With PET-OMat-S (machine-learned potential), we obtain for RbCdP (P63/mmc, #194) (with the lattice vectors of KCdP) (remark: without LO-TO splitting) a highest-frequency Γ mode without LO–TO splitting of 263 1/cm.
Calculations on HfZrNbTe6 (P3m1, #156) with rVV10 (remark: without LO-TO splitting) yield a highest-frequency Γ mode without LO–TO splitting of 222 1/cm.
With MACE-MPA-0 (machine-learned potential), we obtain for LuWO4 (P2/c, #13) (biaxially strained by +2.4% in the (010) plane) (remark: without LO-TO splitting) a highest-frequency Γ mode without LO–TO splitting of 683 1/cm.
Calculations on Cs2YbCl4 (I4/mmm, #139) (at p = 3 GPa) with DFT-r2SCAN (remark: without LO-TO splitting) yield a highest-frequency Γ mode without LO–TO splitting of 306 1/cm.
Calculations on Mg2SbN (R-3m, #166) with DFT-r2SCAN (remark: without LO-TO splitting) yield a highest-frequency Γ mode without LO–TO splitting of 488 1/cm.
Calculations on ordered Cd0.5Hg0.25Zn0.25Te (P3m1, #156) (shear strain of +2.25% between the [0001] and [11-20] directions) with HISS (remark: without LO-TO splitting) yield a highest-frequency Γ mode without LO–TO splitting of 183 1/cm.
With DFT-PBEsol, we obtain for Ti2Se3 (R-3c, #167) (biaxially strained by +0.5% in the (0001) plane) (remark: without LO-TO splitting) a highest-frequency Γ mode without LO–TO splitting of 309 1/cm.
With DFT-HSE06, we obtain for Pd3AgCu2 (P-3m1) (remark: without LO-TO splitting) a highest-frequency Γ mode without LO–TO splitting of 233 1/cm.
Calculations on Cd2SnS2Te (P3m1) with DFT-HSE06 (remark: without LO-TO splitting) yield a highest-frequency Γ mode without LO–TO splitting of 269 1/cm.
With DFT-PBEsol, we obtain for Sc5AgS8 (F-43m, #216) (remark: without LO-TO splitting) a highest-frequency Γ mode without LO–TO splitting of 377 1/cm.
With SevenNet-l3i5 (machine-learned potential), we obtain for Sc4NbV3Si4 (I-42m, #121) (remark: without LO-TO splitting) a highest-frequency Γ mode without LO–TO splitting of 372 1/cm.
With HSE12s+SOC, we obtain for Cs2Al2P2S (C2/m, #12) (biaxially strained by +1% in the (001) plane) (remark: without LO-TO splitting) a highest-frequency Γ mode without LO–TO splitting of 434 1/cm.